Computed values

crystal  symmetry  system  theory  remark  result
(10-11) La4ZnAl2 surface  R-3m  t_film = 4.5 Å  HISS  -  work function 2.5 eV
(010) FePd2Ni6 surface  C2/m  t_film = 7.1 Å  MACE-MPA-0 (machine-learned potential)  -  surface energy 2.2 J/m²
Rh2AgZn3  Cmmm  -  rev-vdW-DF2  -  computed band gap 0.0 eV
(110) Ag5Cu surface  P4/mmm  t_film = 8.1 Å  HISS  -  computed band gap 0.0 eV
(001) HfTi2GeO8 surface  Immm  t_film = 9.8 Å  HISS  doubtful: it includes the strain energy of another functional's geometry  surface energy 0.9 J/m²
(10-10) PdNiSn2 surface  P-3m1  t_film = 13.9 Å  AM05  -  density of states within about 0.2 eV of the Fermi level 0.531 states/eV per atom
BaAs2O6  C2/c  As-site Ge (6-fold site), substitution level 1/8  r2SCAN meta-GGA  -  net spin moment of the cell 1 μB; largest spin moment on one atom 0.131 μB
Ca2YAu3  Cmmm  -  PET-OMAD-S (machine-learned potential)  without LO-TO splitting  highest zone-center phonon 194 cm⁻¹
(001) In2SnO5 surface  Cmcm  t_film = 15.7 Å  DFT-LDA  -  ionization energy 6.8 eV
HfPd2Au  P4/mmm  (110) surface, 4.8 Å film  r2SCAN meta-GGA  -  computed band gap 0.0 eV
LaPd4Sn2  I4/mcm  -  DFT (PBEsol)  -  bulk modulus 130 GPa
BaAuGa2  Cmcm  -  r2SCAN+SOC  doubtful: it includes the strain energy of another functional's geometry  formation energy -0.6 eV per atom